Crystal, Space group, Case, experiment, Theory, Result
Ba2W3O10, C2/m, -, -, r2SCAN+rVV10, ρ_calc 8.16 g/cm³; formation energy ΔEcp relative to the most competing phases 29 meV per atom; atomisation energy per atom 6.57 eV per atom; D(EF) 0.05 per eV per atom
Ag₂InGaTe₂Se₂, "C2, no. 5", -, -, r2SCAN+rVV10, ρ_calc 5.86 g/cm³; formation energy ΔEcp relative to the most competing phases 24 meV per atom; atomisation energy per atom 3.20 eV per atom
strontium aluminum oxide SrAl₂O₄, "P2₁, no. 4", non-spin-polarized, -, r2SCAN+rVV10, ρ_calc 3.60 g/cm³; atomisation energy per atom 6.33 eV per atom
Ga8Se, I4/mmm, -, -, PBEsol, ρ_calc 6.35 g/cm³; formation energy ΔEcp relative to the most competing phases 142 meV per atom; D(EF) 0.40 per eV per atom
HfTeO5, C2/c, -, -, r2SCAN, ρ_calc 7.34 g/cm³; formation energy ΔEcp relative to the most competing phases -24 meV per atom; atomisation energy per atom 5.45 eV per atom
MnSn4, I4/mmm, -, -, r2SCAN+rVV10, ρ_calc 7.02 g/cm³
strontium gallium nitride Sr₆GaN₅, "P6₃/mcm, no. 193", -, -, r2SCAN+rVV10, ρ_calc 4.47 g/cm³; formation energy ΔEcp relative to the most competing phases -12 meV per atom; atomisation energy per atom 4.04 eV per atom
intermetallic Pu₂Ga₃Al, "P6₃/mmc, no. 194", -, -, r2SCAN, ρ_calc 10.28 g/cm³; formation energy ΔEcp relative to the most competing phases -3 meV per atom; atomisation energy per atom 3.63 eV per atom; D(EF) 0.69 per eV per atom
intermetallic TiNbCu, "P4/nmm, no. 129", -, -, r2SCAN, ρ_calc 7.33 g/cm³; formation energy ΔEcp relative to the most competing phases 21 meV per atom; atomisation energy per atom 5.08 eV per atom; D(EF) 0.88 per eV per atom
silver zinc indium telluride AgZn₂InTe₄, "I4̄, no. 82", -, -, r2SCAN, ρ_calc 5.76 g/cm³; formation energy ΔEcp relative to the most competing phases 8 meV per atom; atomisation energy per atom 2.62 eV per atom
LiTlCdSe3, Cm, -, -, r2SCAN+rVV10, ρ_calc 5.68 g/cm³; formation energy ΔEcp relative to the most competing phases 5 meV per atom; atomisation energy per atom 2.94 eV per atom
lanthanum niobium silicide LaNbSi, "P4/nmm, no. 129", -, -, r2SCAN+rVV10, ρ_calc 6.23 g/cm³; formation energy ΔEcp relative to the most competing phases 33 meV per atom; atomisation energy per atom 5.89 eV per atom; D(EF) 0.51 per eV per atom
indium zirconium telluride In₂Zr₃Te₆, "C2/m, no. 12", -, -, r2SCAN, ρ_calc 6.04 g/cm³; formation energy ΔEcp relative to the most competing phases 52 meV per atom; atomisation energy per atom 4.05 eV per atom; D(EF) 0.47 per eV per atom
cesium thallium telluride CsTlTe₅, "Cmcm, no. 63", -, -, r2SCAN+rVV10, ρ_calc 6.06 g/cm³; formation energy ΔEcp relative to the most competing phases 17 meV per atom; atomisation energy per atom 2.64 eV per atom
bismuth tantalum oxide BiTaO₄, "Pbcn, no. 60", -, BiTaO4 (phase not stated): density = 9.149 g/cm³ (from XRD lattice parameters), r2SCAN+rVV10, ρ_calc 8.93 g/cm³; formation energy ΔEcp relative to the most competing phases 36 meV per atom; atomisation energy per atom 6.15 eV per atom
cesium praseodymium sulfide CsPrS₂, "R3̄m, no. 166", -, -, r2SCAN, ρ_calc 4.38 g/cm³; formation energy ΔEcp relative to the most competing phases -149 meV per atom